Q: What does DFT (PBEsol) give for SnGe13 [I-4m2, #119]?
A: The elastic constant C33 is 107.3 GPa, the elastic constant C44 is 52.84 GPa, the Poisson's ratio (Hill average) is 0.227, the Vickers hardness (empirical estimate) is 6.497 GPa, the longitudinal speed of sound in a polycrystal is 4.781 km/s and the transverse speed of sound in a polycrystal is 2.841 km/s.

Q: What does r2SCAN meta-GGA give for Mo2GaC [P-6m2, #187]?
A: The resistivity from phonons at 300 K (in the basal plane) is 24.04 μΩ cm, the resistivity from phonons at 300 K (along c) is 62.05 μΩ cm, the electron-phonon coupling constant λ is 0.615 and the electrons' mean free path at 300 K is 4.289 nm.

Q: What does HSE06 hybrid DFT give for V2GaC [P63/mmc, #194] (+3% biaxial strain in the (0001) plane)?
A: The density of states within about 0.2 eV of the Fermi level is 0.455 states/eV per atom, the energy relative to the unstrained cell is 21.96 meV/atom and the mean in-plane stress, positive in tension is 7.808 GPa.

Task: estimate the mBEEF result for HfTaPd10 [C2/m, #12] (remark: doubtful: it includes the strain energy of another functional's geometry).
Answer: energy of formation -0.55 eV per atom

Q: What does r2SCAN meta-GGA give for DyIrSi3 [I4mm, #107] (+1% uniaxial strain along [100])?
A: The calculated band gap is 0.00 eV.

Q: What does HSE12 give for NbRh3 [Pm-3m] (+1.5% biaxial strain in the (110) plane)?
A: The density of states within about 0.2 eV of the Fermi level is 0.318 states/eV per atom, the mean Fermi velocity is 7.383 10⁵ m/s, the energy relative to the unstrained cell is 11.83 meV/atom and the mean in-plane stress, positive in tension is 8.763 GPa.

Task: estimate the DFT (PBEsol) result for B1 strontium oxide (at 16 GPa) (remark: doubtful).
Answer: hole mass (harmonic mean over directions) 0.898 m_e

Q: What does PET-MAD-S 1.6 (machine-learned potential) give for Y2AgPt5P2 [I4mm]?
A: The transverse speed of sound in a polycrystal is 2.110 km/s and the elastic Debye temperature is 270.3 K.

Task: estimate the HISS result for LiFeBr4 [I-4, #82].
Answer: lowest optical phonon at the zone centre (negative if imaginary) 30.65 cm⁻¹

Q: What does HSE06 hybrid DFT give for zinc metagermanate [Amm2, #38] (+1% uniaxial strain along [010])?
A: The calculated band gap is 3.30 eV.

Task: estimate the DFT (PBEsol) result for Lu4N2O3 [C2/m] (remark: without LO-TO splitting).
Answer: top optical phonon 707 cm⁻¹

Q: What does r2SCAN meta-GGA give for L12 Fe3Pt?
A: The energy of formation is -0.15 eV per atom.

Task: estimate the r2SCAN meta-GGA result for ordered LiTa1.5Nb1.5O8 [C2, #5].
Answer: mean electronic relative permittivity 4.967 and long-wavelength refractive index (mean over directions) 2.229

Task: estimate the HISS result for Sc4CB [P2/m, #10] (on the lattice of Sc4CN).
Answer: density of states within about 0.2 eV of the Fermi level 0.530 states/eV per atom

Task: estimate the DFT (PBEsol) result for Hf2Ti2N3 [I4/mmm, #139].
Answer: resistivity at 300 K 34.4 μΩ cm

Task: estimate the r2SCAN meta-GGA result for RhAl7 [P4/mmm, #123].
Answer: resistivity at 300 K 6.9 μΩ cm